Computed values

formula  symmetry  system  method  refractive index at 420 nm on HSE06's bands  birefringence at 420 nm on HSE06's bands
Ba₂ErO₆Sb  Fm3̄m  wavelength: 420  HSE  1.96  0.000